Mn5Ge3 (P63/mcm, No. 193), hydrogen at an interstitial site | DFT (r2SCAN) | binding energy of one added H atom -0.05 eV | volume that one added H atom takes up 1.9 Å³ | change of the cell's net moment with one H atom added 0.14 μB | net moment lost on adding one H atom -0.14 μB
LaIn3 (Pm-3m, No. 221), hydrogen at an interstitial site | MS2 (remark: in a cell of 8 atoms) | binding energy of one added H atom -0.34 eV | volume that one added H atom takes up 5.2 Å³
NbCoSn half-Heusler, hydrogen at an interstitial site | DFT (r2SCAN) | binding energy of one added H atom -1.04 eV | volume that one added H atom takes up 3.0 Å³ | change of the cell's net moment with one H atom added 0.00 μB
Au2InAl2Sn (P4/nmm, No. 129), hydrogen at an interstitial site | DFT (r2SCAN) | binding energy of one added H atom -1.06 eV | volume that one added H atom takes up 7.5 Å³ | change of the cell's net moment with one H atom added 0.00 μB
SrLu5Al5SiO18 (P21, No. 4), hydrogen at an interstitial site | DFT (r2SCAN) | binding energy of one added H atom -3.46 eV | volume that one added H atom takes up 3.3 Å³ | change of the cell's net moment with one H atom added 1 μB
Ti5N6 (C2/m, No. 12), hydrogen at an interstitial site | DFT (r2SCAN) | binding energy of one added H atom -0.12 eV | volume that one added H atom takes up 1.9 Å³ | change of the cell's net moment with one H atom added 0.00 μB
YMg2 (Cmcm), interstitial H | DFT (r2SCAN) (remark: in a cell of 30 atoms) | binding energy of one added H atom 1.23 eV | volume that one added H atom takes up 1.3 Å³
RhIn3 (P42/mnm, No. 136), hydrogen at an interstitial site | DFT (r2SCAN) | binding energy of one added H atom -0.41 eV | volume that one added H atom takes up -1.0 Å³ | change of the cell's net moment with one H atom added 0.00 μB